Calculated properties

r2SCAN+rVV10 run on bare (100) face of TiN, reaction Ru(tmm)(CO)3 → Ru(tmm)(CO)2* + CO* (Ru(tmm)(CO)3 = tricarbonyl(trimethylenemethane)ruthenium) at a full inhibitor layer of methanethiol (bound by MeSH → CH3S* + ½ H2; 6.2 per nm²), less one molecule per cell,, supercell area of 1.78 nm² (remark: an unconfirmed saddle; other bonds change too) finished: Bader charge of the reacting Ti atom at the transition state = 1.90 e, Bader charge of the reacting Ru atom at the transition state = 0.85 e, Bader charge of the reacting C atom at the transition state = 0.69 e
r2SCAN+rVV10 run on a-TiO₂ with a surface OH coverage of 4.1 per nm², reaction HfI4 → HfI3* + I*, supercell area of 1.46 nm² (remark: one patch of a glass that a learned potential made) finished: Bader charge of the reacting Ti atom at the transition state = 2.25 e, Bader charge of the reacting O atom at the transition state = -1.27 e, Bader charge of the reacting Hf atom at the transition state = 2.32 e, Bader charge of the reacting I atom at the transition state = -0.54 e
r2SCAN+rVV10 run on clean TiSi₂(001) with the C54 structure, reaction HfCp2Me2 → Hf(C5H5)2Me* + Me* (with further changes of bonds; HfCp2Me2 = bis(cyclopentadienyl)dimethylhafnium), supercell area of 1.57 nm² (remark: the slab has a lower form) finished: Bader charge of the reacting Ti atom at the transition state = 1.41 e, Bader charge of the reacting Hf atom at the transition state = 2.02 e, Bader charge of the reacting C atom at the transition state = -0.40 e